DFT results

* amorphous-phase InGaZnO4, In atom (bonded to 6 O; 3.75 Å from the defect) at an O vacancy holding one H (charge -1; as H on metal; the missing O was bonded to 3 In and 1 Ga; nearest metals In at 1.6 Å, In at 1.8 Å, In at 2.2 Å, Zn at 3.5 Å and Ga at 3.6 Å): r²SCAN (remark: not checked against measurements; a learned potential made the glass; metals trap two of the electrons, and in HSE06 such forms are almost never as stable as charge +1; without the cell's charged background, about 0.2 eV higher per unit of positive charge; with the core hole its sign may differ) In 1s binding energy shift in the initial-state approximation, relative to the In mean in the pristine film -0.06 eV, initial-state chemical shift of the In 1s XPS binding energy from the same atom's defect-free value 0.04 eV